Simulation summary

[DFT-HSE06] La2Ir3PdAl4 (P-4m2), Pt substituting for Pd, 1 in 4: DOS near E_F (about ±0.4 eV) = 0.488 states/eV per atom
[HSE06+D3(BJ)] TaMo3Se6Te2 (P-6m2), In substituting for Mo (site 1 of 2), 1 in 12 (remark: doubtful: the cells may differ in a second way, such as a distortion that only some of them made, so their differences needn't come from the stated change): DOS near E_F (about ±0.4 eV) = 0.334 states/eV per atom